Calculated properties

- InV2 (space group I4/mmm): rSCAN N(E) within ~0.4 eV of EF 0.789 states/eV per atom
- scheelite-type MoSrO4, H(O) center, 12.5% H: DFT-LDA net μ_spin per cell 1 μB
- ordered Mg0.25Cd0.75Se0.5Te0.5 (space group P3m1), V(Mg)⁰ center (next to 3 Se and 1 Te), 48-atom cell: r2SCAN+D3(BJ)-ATM (remark: doubtful: the moment doesn't fit the electron count, so bands are partly filled on this k-mesh) net μ_spin per cell 1.116 μB, maximum site-projected spin moment 0.166 μB
- NiMoP (space group Pnma): vdW-DF2 N(E) within ~0.4 eV of EF 0.759 states/eV per atom
- VCuO3 (space group Cm): DFT (PBEsol) atomic volume 15 Å^3/atom
- NpCl3(0001) surface (space group P63/m), 8.4 Å film: HSE06 hybrid DFT (remark: doubtful) computed energy band gap 3.5 eV
- GaFeZr4(110) surface (space group P4/mcc), 13.7 Å film: HISS E_vac − EF 3.1 eV
- NiInSb (space group F-43m), Sb(Ni)⁰ center, 24-atom cell, from the pure elements: optB88-vdW (remark: doubtful: it includes the strain energy of another functional's geometry) defect formation energy 3.6 eV
- ordered Ba0.2Sr0.8O(010) surface (space group C2/m), 5.5 Å film: r2SCAN+D4 surface energy γ 1.4 J/m2
- Al3Ag(100) surface (space group P4/nmm), 12.9 Å film: r2SCAN meta-GGA E_vac − EF 4.1 eV
- Zr2AgIn (space group P4/mmm), neutral Zr vacancy, 32-atom cell, from the pure elements: r2SCAN meta-GGA defect formation energy 1.8 eV
- Ga2Ag3Au8 (space group Cmmm), Ag(Au)⁰ center (9-fold site), 26-atom cell: DFT (PBEsol) N(E) within ~0.4 eV of EF 0.297 states/eV per atom
- NiSe (space group P-3m1), sheet, 2 layers: DFT-LDA N(E) within ~0.2 eV of EF 0.831 states/eV per atom
- InZn3Ca2(010) surface (space group Cm), 9.1 Å film: r2SCAN+D3(BJ)-ATM N(E) within ~0.2 eV of EF 0.591 states/eV per atom
- ordered Cd1.5Zn0.5SnO4 (space group Pm), V(Sn)⁰ center (site 1 of 2), 28-atom cell, from the pure elements: r2SCAN+D3(BJ) defect formation energy 11.3 eV
- Sr2SI2 (space group C2/m): rVV10 (remark: doubtful) electron effective mass m* 0.83 m_0